Calculated properties

At the HSE06 level, CuAg3Cd2Ge2Te8 [C2, #5] (remark: doubtful: it includes the strain energy of another functional's geometry) shows a ΔH_mix relative to Cu2CdGeTe4 (I-42m) and Ag2CdGeTe4 (I-42m) of 2.873 meV per atom.